crystal; space group; case; theory; remark; result
clean monoclinic WO₃(001) surface; -; etch step HF(g) → F (on 1 W) + H (on 1 O) (HF splitting its H-F bond, starting over W and O), A = 1.08 nm² per surface cell; r2SCAN+rVV10; not checked against measurements; "activation barrier (from the adsorbed state) 0.07 eV; transition-state energy (relative to the separated reactants) -0.79 eV; overall barrier (largest rise from any state to a later one) 0.07 eV"
SiC; F4̄3m; substitutional B on the C site at the C-core 90° Shockley partial, Burgers vector 1/6⟨112⟩, line along ⟨110⟩, glide plane (111), core structure: glide set, with the double-period reconstruction, one defect per 12.3 Å of line; r2SCAN meta-GGA; not checked against measurements; "transition level above the bulk valence band (+1/0, at the core) 0.62 eV; transition level above the bulk valence band (0/-1, at the core) 1.00 eV; transition level above the bulk valence band (+1/0, in the bulk) 0.03 eV; transition level above the bulk valence band (0/-1, in the bulk) 0.42 eV"
wurtzite GaN; P63mc; Mn on Ga's site next to Zn on Ga's site, charge +1, spin 1, about Cs symmetry, nucleus: Ga with 4 N at 1.92 to 2.03 Å, 3.2 Å from the atom with the most spin, mean of 2 alike; HSE06 hybrid DFT; -; "quadrupole coupling eQVzz/h of ⁶⁹Ga 25.9 MHz; field-gradient asymmetry η 0.17; net spin on the atom (in its Voronoi cell) 0.008 electrons; net s spin on the atom (in its PAW sphere) 0.003 electrons; net p spin on the atom (in its PAW sphere) 0.006 electrons"
zinc blende ZnS; -; Cr-for-Zn substitution (Cr_{Zn}), minimum-energy configuration at every charge state; r2SCAN meta-GGA; not checked against measurements; "relaxation volume (charge 0) 3.4 Å³; slope of the formation energy with tensile biaxial strain in the (001) plane (charge 0, minimum over orientations) -62 meV/%; slope of the formation energy with tensile biaxial strain in the (001) plane (charge 0, maximum over orientations) 11 meV/%; slope of the formation energy with tensile strain under uniaxial stress along [110] (charge 0, minimum over orientations) -32 meV/%; slope of the formation energy with tensile strain under uniaxial stress along [110] (charge 0, maximum over orientations) 6 meV/%"
pair of (001) TiN electrodes separated by amorphous HfO₂ and amorphous SiO₂ (stack enriched in O by 1.7 atoms/nm²); -; "Si atom (bonded to 3 O at 1.66 to 1.69 Å and 1 Ti at 2.87 Å; 1.1 Å from the defect's centre; 3.0 Å into the amorphous SiO2 from the electrode's outer plane) at an O vacancy (2.0 Å into the amorphous SiO2 from the electrode's outer plane) in a stack"; PBEsol ΔSCF on r2SCAN geometries; "atoms' shifts narrowly missed their lab check; one small model of the interface; the stack has a lower, rebuilt form; the shift's zero is unsure by a few tenths of an eV; the frozen core made Si's shifts 12% too large in test molecules"; "core-level Si 2p binding-energy shift (relative to the mean line 3 to 5.5 Å from the metal in the amorphous SiO2 without the defect) -2.02 eV; initial-state part of the Si 2p shift (relative to the mean line 3 to 5.5 Å from the metal in the amorphous SiO2 without the defect) -1.09 eV; final-state (screening) part of the Si 2p shift (relative to the mean line 3 to 5.5 Å from the metal in the amorphous SiO2 without the defect) -0.93 eV"
gaseous Zr(vinyl)(NMe2)3; -; name: tris(dimethylamido)(vinyl)zirconium; G0W0@ωB97X-D3(BJ)//ωB97X-D3(BJ); not checked against measurements; "binding energy of occupied level 1 (counted from the highest, with levels of like energy grouped) 8.1 eV; binding energy of occupied level 2 (counted from the highest, with levels of like energy grouped) 8.3 eV; binding energy of occupied level 3 (counted from the highest, with levels of like energy grouped) 9.1 eV; binding energy of occupied level 4 (counted from the highest, with levels of like energy grouped) 9.4 eV; binding energy of occupied level 5 (counted from the highest, with levels of like energy grouped) 10.9 eV; binding energy of occupied level 6 (counted from the highest, with levels of like energy grouped) 11.1 eV"
NbN; P-6m2; Mn on N's site, rich limits set by the pure elements or spontaneous vacancies, ignoring other compounds; RPBE on r2SCAN geometries; not checked against measurements; "solution energy (Nb-rich, Mn from bulk Mn) 4.59 eV; solution energy (N-rich, Mn from bulk Mn) 6.50 eV"
V_N + 2F defect close to the interface of SiO₂ on the polar faces of GaN; -; 1.3 Å deep in GaN, interface 1, Ga-face (0001) GaN/SiO₂; r2SCAN meta-GGA; "one site in one model; the defect moves or rebonds away from this site; not checked against measurements"; binding energy (positive if bound) relative to 2 free F atoms (charge +1 before and after) 9.43 eV
[TaO(C₂H₄NO₂)(OH)₄]2- (solvent: water); -; "octahedral, singlet, ligand bound by 1 amine N; ligand, in any protonation state: glycinate"; ωB97M-V/SMD//B3LYP-D4 with 12 explicit outer waters; -; total intrinsic atomic orbital charge on the outer waters -0.67 e
a free-standing (001) film of 3 cation layers cut from polar orthorhombic (Pca21) ZrO2; -; polar axis c, bare; r2SCAN+rVV10; "not checked against measurements; it may have no barrier to the lower form; only metastable"; "spacing between cation layers 1 and 2 (counted from the polarization's positive face) 2.455 Å; spacing between cation layers 2 and 3 (counted from the polarization's positive face) 2.526 Å"
a-InGaO (In:Ga = 1:2); -; "Ga atom (bonded to 4 O; 2.78 Å from the defect) at interstitial H (charge -1; as a hydroxyl; nearest metals Ga at 2.5 Å, In at 2.6 Å, Ga at 2.8 Å, In at 2.9 Å and Ga at 2.9 Å)"; LAK on r2SCAN geometries; "such values missed their lab check; a learned potential made the glass; metals trap two of the electrons, and in HSE06 such forms are almost never as stable as charge +1; includes a lasting rearrangement of the glass; the sign means little, as η is near 1"; quadrupole coupling C_Q of ⁷¹Ga -11.1 MHz
HCOOH(a) → COOH(a) + H(a) on the Ru(0001) surface with a preadsorbed oxygen density of 9.8 atoms/nm²; -; lateral cell area: 1.02 nm²; harmonic transition-state theory on rev-vdW-DF2; "this method missed its lab check on clean surfaces' barriers; the barrier may be too high, as the path starts above the reactants' lowest state; any barrier to entering the layer is left out"; log10 of the reaction probability per collision from the gas (300 °C, if the layer doesn't block it) -5.6
cubic Y2O3; Ia-3; Sn on Y's site, on the Y site with 6 O neighbours at a mean 2.28 Å, net spin 0 μB at charge -1 and 1 μB at charge -2; HSE06 hybrid DFT; "one charge is never the lowest (negative U); such barriers missed their lab check, and real ones can be far lower"; classical capture barrier from the configuration-coordinate curves (electron capture at charge -1) 0.21 eV
the aqueous oxidation of the Si-Si bond of Si(OH)2-Si on an edge of a ten-atom cage cut from silicon and capped with H, as on a (100) face (a cluster model of silicon) by H2O2 with HCl; -; 3 further explicit waters, etchant at 1 mol/L, its parts already together, multistep oxidation; ωB97M-V/SMD//B3LYP-D4; "this method missed its lab check; the change with temperature is unreliable"; "Gibbs energy barrier at 80 °C (largest rise from the reactants or any minimum reached first) 110.2 kJ/mol; log10 of the Eyring rate per bond in s⁻¹ (80 °C, 1 mol/L of preassociated etchant) -3.4"
shorted MIM capacitor with a wurtzite Al₀.₆₇Sc₀.₃₃N(0001) dielectric and Pt(111) electrodes; -; 8 cation planes thick, ordered alloy with zigzag chains of the rarer cation, fcc Pt strained to fit the film, abrupt single-domain model, with Ru in place of the metal of the electrode's first plane at its top interface; r2SCAN+rVV10; "not checked against measurements; an electrode reconstructed; such voltages were far off in lab checks, mostly with the wrong sign"; built-in voltage (top electron barrier minus bottom, at zero displacement field) -0.29 V
a-HfAl₂O₅; -; reaction Hf-O + NH3 → Hf-NH2 + H-O of one molecule with one Hf-O bond, at the bond with the lowest TS energy found; rev-vdW-DF2 on r2SCAN+rVV10 geometries; "barely checked against measurements; a learned potential made the glass; probably about 0.2 eV too low, to judge by coupled cluster on molecules; the search is unsure in glasses with a metal; the molecule may have easier ways to react; the attacked bond doesn't fully break; a higher saddle may lie on the way"; activation barrier (from the molecule's lowest state beside the bond) 0.48 eV
amorphous Al2O3 on amorphous In3GaZn2O8; -; "O atom (bonded to 1 Zn at 1.95 Å and 2 In at 2.07 Å; 5.7 Å from the defect's centre; 6.8 Å into the amorphous In3GaZn2O8 from the interface) at an O vacancy (charge 0; 6.8 Å into the amorphous In3GaZn2O8 from the interface) in a stack"; HSE06 ΔSCF; "atoms' shifts narrowly missed their lab check; one small model of the interface; includes a wider rearrangement of the stack; atoms move off their sites"; core-level O 1s binding-energy shift (relative to the mean line inside the amorphous In3GaZn2O8 without the defect) -1.31 eV
zinc blende Ge₀.₅Si₀.₅; -; Rh-for-Si substitution (Rh_{Si}), modeled as ordered, uncharged defect, 1 unpaired e⁻; r2SCAN + T-matrix and Boltzmann transport; "this method missed its lab check; leaves out scattering by the defect's spin or reorientation; rough, as it's largely extrapolated to long waves; rough, as its electronic state depends on the k-points; the real, disordered material conducts heat much less well"; lattice thermal conductivity at 300 K (1e21 defects/cm³) 8.13 W/(m K)
α-AlF₃(011̄2) at its fivefold-coordinated site; -; ligand transfer F* + HBr → Br* + HF, which hands Br to a top Al atom (originally bonded to 5 F), A = 1.92 nm² per surface cell; HSE06-D3(BJ)//r2SCAN+rVV10; "not checked against measurements; the ligand ends on another atom"; reaction energy (from the separated reactants to the separated products) 0.24 eV
reaction Rh(hfac)(CO)2* → Rh(hfac)(CO)* + CO* on Rh(211) precovered with 5.6 CO per nm²; -; 1.78 nm² cell, hfac: hexafluoroacetylacetonate; harmonic transition-state theory on RPBE//rev-vdW-DF2; "may be too fast, as any rise to the separated fragments isn't counted; the reactant is unbound in this method, so this means little"; "log10 of the forward rate constant in s⁻¹ (200 °C) 6.6; log10 of the forward rate constant in s⁻¹ (300 °C) 7.7; log10 of the forward rate constant in s⁻¹ (400 °C) 8.5"
low quartz (SiO₂); -; Ga-Mg pair (Ga_{Si}–Mg_{Si}), charge 0, spin 1/2, about C1 symmetry, nucleus: O with 1 O at 1.33 Å and 1 Si at 1.72 Å, 1.33 Å from the atom with the most spin; DD-PBE0 on HSE06 geometries; -; "isotropic ¹⁷O hyperfine coupling a -41.3 MHz; axial ¹⁷O hyperfine coupling b (A∥ = a + 2b) -56.5 MHz; quadrupole coupling eQVzz/h of ¹⁷O -14.4 MHz; net spin on the atom (in its Voronoi cell) 0.288 electrons"
adsorbed Nb 3-mer on O-modified Mo(110) (2×1 adlayer, θ = 1/2, threefold-coordinated sites); -; best structure found, including reacted configurations; DFT (PBEsol); "the same calculation in r2SCAN+rVV10 missed its lab check; it reacts with the surface, and a lower structure may well be missing; the program warned about an electronic state"; binding energy per atom against free atoms (positive if bound) 7.66 eV
Ge(100)-(2×1), with one OH and one H on each dimer, and every OH on the same side of the row; -; "surface O atom (bonded to H, and to Zn of the adsorbate; 0.7 Å below the adsorbate-free surface's top heavy atom) beside reacted ZnEt2 (split into C2H6OZn (with OH from the slab, on O) and C2H5 (on Ge)), coverage 0.78 per nm²"; r2SCAN+rVV10; other products may be lower; "bond length O-H 0.96 Å; bond length O-Zn (to the adsorbate) 1.84 Å"
adsorbate-free Si(001)-(2x1); -; band of the Si-H stretch of SiH bonded to Ge and two Si (one mode per cell) at the reacting site after the step Ge2H6(g) → Ge2H5* + H* (at the two atoms of one dimer (bare Si and bare Ge)), A_cell = 2.4 nm²; rev-vdW-DF2; the product may have lower forms; harmonic wavenumber 2076 cm-1
distorted form of the adsorbate-free c-TaN(100) surface; -; "surface Ta atom (bonded to H and 5 N; 0.7 Å below the adsorbate-free surface's top heavy atom) beside intact adsorbed SiHMe3, adsorbed at an areal density of 0.65/nm²"; PBEsol ΔSCF on r2SCAN+rVV10 geometries; "its lab check passed, but had no case like this; the thin slab distorts; the surface is metastable, as it has a lower form; the slab is probably too thin, so it may be 0.4 eV off; at best metastable, as a reacted form is lower"; core-level Ta 4f7/2 binding-energy shift (relative to the substrate's own line) -0.14 eV
clean monoclinic HfO₂(001) surface; -; "surface Hf atom (bonded to 5 O, and to O of the adsorbate; 1.3 Å below the adsorbate-free surface's top heavy atom) beside intact adsorbed Mo(CO)6, adsorbed at an areal density of 0.95/nm²"; PBEsol ΔSCF on r2SCAN+rVV10 geometries; "its lab check passed, but had no case like this; the surface is metastable, as it has a lower form; its calibration, in a metal, may not carry over; a bond of the surface opens; less sure for a transition metal in a compound"; core-level Hf 4f7/2 binding energy (from the vacuum level of the adsorbate-free surface, calibrated to one measured line) 21.67 eV
CH₃C(CH)CH* → CH₃C(C)CH* + H* step on a θ-CuAl₂(101) slab with mixed Al/Cu termination; -; -; r2SCAN+rVV10//rev-vdW-DF2; "not checked against measurements; the surface itself rearranges"; reaction energy (each species adsorbed separately) 0.03 eV
aqueous H₂O₂ oxidation, with HCl participating, of the Si–Ge bond in a cluster mimicking SiGe (SiH(OH)₂-GeH₃); -; 3 additional explicit water molecules, 1 M preassociated etchant, stepwise oxidation; ωB97M-V/SMD//B3LYP-D4; this method missed its lab check; "Gibbs energy of the reactant complex relative to the separated reactants (25 °C) 18.2 kJ/mol; Gibbs energy of the first transition state relative to the separated reactants (Si-O forms and H transfer, 25 °C) 49.1 kJ/mol; Gibbs energy of the first intermediate relative to the separated reactants (adduct, 25 °C) 47.7 kJ/mol; Gibbs energy of the second transition state relative to the separated reactants (H transfer, 25 °C) 49.8 kJ/mol; Gibbs energy of the second intermediate relative to the separated reactants (adduct, 25 °C) 47.1 kJ/mol; Gibbs energy of the third transition state relative to the separated reactants (Ge-O forms, Si-Ge breaks, O-O breaks and H transfer, 25 °C) 86.6 kJ/mol"
ordered Mg₀.₅Zn₀.₅O; Pmc2₁; Ce-for-Zn substitution (Ce_{Zn}), ordered phase of the alloy; DD-RSH-CAM; "a further charge may be stable; not checked against measurements"; "highest stable charge 2 e; lowest stable charge 0.00 e"
reaction Pt(CH3)2(CO)2* → Pt(CH3)2(CO)* + CO* on Si-terminated PtSi(011) (axes b < a < c) precovered with 5.7 Cl per nm²; -; lateral cell area: 1.58 nm²; harmonic transition-state theory on RPBE//rev-vdW-DF2; "the surface itself rearranges; may be too fast, as any rise to the separated fragments isn't counted; the reactant is unbound in this method, so this means little"; "log10 of the forward rate constant in s⁻¹ (200 °C) -4.2; log10 of the forward rate constant in s⁻¹ (300 °C) -1.1; log10 of the forward rate constant in s⁻¹ (400 °C) 1.1"
aqueous reaction with reactants S(O)₂(OH)(OOH) and SiH(OH)₂(SiH₃) and products H₂SO₄ and SiH(OH)₂(OSiH₃); -; solutes in molecular (undissociated) form, 1 M in pure water, implicit solvation only; PBE0-D3(BJ)/SMD//B3LYP-D4; checked against only a few measurements; Gibbs energy of reaction at 25 °C -545.3 kJ/mol
a-GaZnO (Ga:Zn = 2:1); -; "O atom (bonded to 3 Ga; 3.54 Å from the defect) at interstitial H (charge -1; as a hydroxyl; nearest metals Zn at 2.3 Å, Ga at 2.4 Å, Ga at 2.5 Å, Zn at 2.6 Å and Ga at 3.3 Å)"; HSE06 on r2SCAN geometries; "such values missed their lab check; a learned potential made the glass; it may ionize in a larger cell; metals trap two of the electrons"; quadrupole coupling C_Q of ¹⁷O 5.83 MHz